When orthorhombic InBr (indium(I) bromide) (space group Cmcm) (-3% biaxial strain in the (010) plane) is calculated with DFT (PBEsol) (remark: without LO-TO splitting), the top optical phonon is 95 cm⁻¹.
We ran HSE06+D3 on CO2 (space group P42/mnm) (at 8 GPa) (remark: doubtful: two programs disagree under rev-vdW-DF2) and found that its computed smallest direct gap is 9.134 eV.
When tetragonal RhMn3Ti4 (space group P4/mmm) (-4.5% uniaxial strain along [110], other dimensions held) is calculated with r2SCAN meta-GGA, the computed band gap is 0.00 eV.
We ran r2SCAN meta-GGA on monoclinic PtSeBr (space group C2/m) (remark: doubtful: it includes the strain energy of another functional's geometry) and found that its energy of formation is -0.42 eV per atom.